Computed values

1. Cr3N (P6322), -4.5% biaxial strain in the (0001) plane, other dimensions held: DFT-LDA electronic DOS in a window of about ±0.2 eV centered on the Fermi energy 0.820 states/eV per atom, E(ε) − E(0) 104.3 meV atom⁻¹, average in-plane stress (tensile positive) -42.35 GPa